Computed values

| crystal | space group | functional | minimum waveguide pitch (two guides, λ = 1550 nm) [nm] |
|---|---|---|---|
| GaAlAsP | R3m | MPB, on r2SCAN with the gap of HSE06 | 1250 |
| Cu2MgGeSe4 | I-4 | MPB, on r2SCAN with the gap of HSE06 | 1230 |
| ScInTe3 | No. 160 | MPB, on r2SCAN with the gap of HSE06 | 1150 |
| AgZn2InS4 | No. 121 | MPB, on r2SCAN with the gap of HSE06 | 1740 |
| chalcopyrite CuGaTe2 | I-42d | MPB, on r2SCAN with the gap of HSE06 | 1078 |
| CaSb2Te4 | No. 166 | MPB, on r2SCAN+rVV10 with the gap of HSE06 | 675 |